Simulation summary

At the HSE06 hybrid DFT level, a silicon dopant on a gallium site paired with a missing arsenic atom in zinc blende gallium arsenide [No. 216] (charge +1, spin 1/2, about Cs symmetry, nucleus: As with 1 Si at 2.39 Å and 3 Ga at 2.49 Å, 2.39 Å from the atom with the most spin) (remark: this charge is never the stable one; the isotropic part lacks core polarization; in a test radical the isotropic part was over 25% off the all-electron value) shows a smallest-magnitude principal value of the ⁷⁵As hyperfine tensor of 13.7 MHz, a ⁷⁵As principal hyperfine coupling constant of intermediate magnitude of 19.4 MHz and a principal HFCC A(⁷⁵As), greatest in magnitude of 68.7 MHz.